Computed values

## cubic Ba3SnO(100)/tetragonal CaGeN2(001) junction
r2SCAN+rVV10 results
remark: this method failed a lab check: work of separation
interfacial work of separation: 2.09 J/m^2

## cubic silver(111)/trigonal selenium(10-10) junction
r2SCAN+rVV10 results
remark: this method failed a lab check: work of separation
interfacial work of separation: 0.75 J/m^2

## thallium(0001)–wolframite-structured magnesium tungstate (010) interface
r2SCAN+rVV10 results
remark: this method failed a lab check: a work of adhesion's change between two substrates
interfacial work of separation: 0.40 J/m^2
effective work of adhesion min(W_sep, 2γ_metal): 0.40 J/m^2
contact angle: 98 °

## tetragonal iron palladium (001)/hexagonal gallium nitride (11-20) junction
r2SCAN+rVV10 results
remark: this method failed a lab check: work of separation
interfacial work of separation: 2.31 J/m^2

## cubic hafnium dodecaboride (110)/orthorhombic rubidium trisulfide (100) junction
r2SCAN+rVV10 results
remark: this method failed a lab check: work of separation
interfacial work of separation: 1.72 J/m^2

## tetragonal copper dialuminide (101)/orthorhombic titanium digermanide (111) junction
r2SCAN+rVV10 results
interfacial work of separation: 2.40 J/m^2
d_min (film–substrate): 2.51 Å
ΔΦ (CuAl2 relative to TiGe2): 0.14 eV

## tetragonal NbRu(101)/cubic ceria(110) junction
r2SCAN+rVV10 results
remark: this method failed a lab check: work of separation
interfacial work of separation: 2.55 J/m^2

## monoclinic Ir4Si5(001)/hexagonal hafnium diboride (10-11) junction
r2SCAN+rVV10 results
interfacial work of separation: 3.46 J/m^2
d_min (film–substrate): 1.97 Å
ΔΦ (Ir4Si5 relative to HfB2): 0.69 eV

## hexagonal cadmium sulfide (0001)A/rhombohedral chromia(0001) junction
r2SCAN+rVV10 results
interfacial work of separation: 0.80 J/m^2
d_min (film–substrate): 2.34 Å
interface dipole: 0.77 eV

## Fdd2 Y3Ge5(010) on P42/mnm TiO2(100)
r2SCAN+rVV10 results
remark: this method failed a lab check: work of separation
interfacial work of separation: 1.31 J/m^2

## orthorhombic Ru4Si3(001)/rhombohedral NaScO2(10-14) junction
r2SCAN+rVV10 results
remark: this method failed a lab check: work of separation
interfacial work of separation: 1.31 J/m^2

## Au(001) on CaF2(111) (fluorite structure)
r2SCAN+rVV10 results
remark: this method failed a lab check: a work of adhesion's change between two substrates
interfacial work of separation: 0.44 J/m^2
effective work of adhesion min(W_sep, 2γ_metal): 0.44 J/m^2
contact angle: 133 °

## CuZn(110)–α-MoB-structured molybdenum monoboride (110) interface
r2SCAN+rVV10 results
interfacial work of separation: 3.09 J/m^2
effective work of adhesion min(W_sep, 2γ_metal): 3.09 J/m^2
contact angle: 24 °
interfacial separation: 1.52 Å

## Na(110) on Nb-ended NbB2(0001) (aluminium diboride structure)
r2SCAN+rVV10 results
interfacial work of separation: 1.44 J/m^2
effective work of adhesion min(W_sep, 2γ_metal): 0.53 J/m^2
contact angle: 0 °
interfacial separation: 2.88 Å

## cubic lead sulfide (110)/cubic lanthanum aluminate (110) junction
r2SCAN+rVV10 results
interfacial work of separation: 0.66 J/m^2
d_min (film–substrate): 2.34 Å
interface dipole: -0.58 eV

## hexagonal aluminum diboride (0001)/rhombohedral zinc metatitanate (0001) junction
r2SCAN+rVV10 results
remark: this method failed a lab check: work of separation
interfacial work of separation: 1.81 J/m^2

## tetragonal pentatantalum trisilicide (211)/rhombohedral MgB9N(10-11) junction
r2SCAN+rVV10 results
remark: this method failed a lab check: work of separation
interfacial work of separation: 3.93 J/m^2

## orthorhombic Ru4Si3(001)/rhombohedral boron subarsenide (01-12) junction
r2SCAN+rVV10 results
remark: this method failed a lab check: work of separation
interfacial work of separation: 2.94 J/m^2

## monoclinic barium orthotitanate (10-1)/cubic gallium antimonide (110) junction
r2SCAN+rVV10 results
interfacial work of separation: 0.88 J/m^2
d_min (film–substrate): 1.88 Å
interface dipole: -2.07 eV

## palladium(111)–scheelite-structured YLF(112) interface
r2SCAN+rVV10 results
remark: this method failed a lab check: a work of adhesion's change between two substrates
interfacial work of separation: 0.55 J/m^2
effective work of adhesion min(W_sep, 2γ_metal): 0.55 J/m^2
contact angle: 135 °

## AgMg(110)–C-terminated ζ-Fe2N-structured ditungsten carbide (110) interface
r2SCAN+rVV10 results
interfacial work of separation: 2.10 J/m^2
effective work of adhesion min(W_sep, 2γ_metal): 2.10 J/m^2
contact angle: 21 °
interfacial separation: 2.01 Å

## orthorhombic hafnium digermanide (010)/tetragonal Cu2CdGeTe4(001) junction
r2SCAN+rVV10 results
remark: this method failed a lab check: work of separation
interfacial work of separation: 1.51 J/m^2

## nickel(111)–Ti-terminated 312 MAX-structured titanium aluminum carbide 312 (0001) interface
r2SCAN+rVV10 results
remark: this method failed its lab check
interfacial work of separation: 5.33 J/m^2
effective work of adhesion min(W_sep, 2γ_metal): 4.94 J/m^2
contact angle: 0 °

## P212121 BaSiO3(001) on Pnma GeS(100)
r2SCAN+rVV10 results
interfacial work of separation: 0.56 J/m^2
d_min (film–substrate): 2.03 Å
interface dipole: -1.61 eV

## monoclinic tantalum pentoxide (100)/trigonal tellurium(10-10) junction
r2SCAN+rVV10 results
interfacial work of separation: 0.30 J/m^2
d_min (film–substrate): 2.84 Å
interface dipole: 0.30 eV

## tetragonal strontium tungstate (112)/cubic tin telluride (111) junction
r2SCAN+rVV10 results
interfacial work of separation: 0.34 J/m^2
d_min (film–substrate): 2.39 Å
interface dipole: -0.19 eV

## gold(111)–MnP-structured nickel monosilicide (210) interface
r2SCAN+rVV10 results
interfacial work of separation: 2.57 J/m^2
effective work of adhesion min(W_sep, 2γ_metal): 2.45 J/m^2
contact angle: 0 °
interfacial separation: 1.60 Å

## cubic strontium titanate (110)/orthorhombic InGaN2(100) [wurtzite (11-20)] junction
r2SCAN+rVV10 results
interfacial work of separation: 1.58 J/m^2
d_min (film–substrate): 1.90 Å
interface dipole: -1.16 eV

## orthorhombic dicobalt silicide (101)/hexagonal carbon(0001) junction
r2SCAN+rVV10 results
interfacial work of separation: 0.64 J/m^2
d_min (film–substrate): 2.04 Å
ΔΦ (Co2Si relative to C): 0.69 eV

## cubic V3Sb(100)/cubic lead sulfide (100) junction
r2SCAN+rVV10 results
remark: this method failed a lab check: work of separation
interfacial work of separation: 2.07 J/m^2

## R3m RbIO3(11-20) on P4mm BaTiO3(110)
r2SCAN+rVV10 results
interfacial work of separation: 0.80 J/m^2
d_min (film–substrate): 2.12 Å
interface dipole: -0.33 eV

## Cmcm CaSO4(001) on Fm-3m CaF2(111)
r2SCAN+rVV10 results
interfacial work of separation: 0.62 J/m^2
d_min (film–substrate): 2.13 Å
interface dipole: 0.02 eV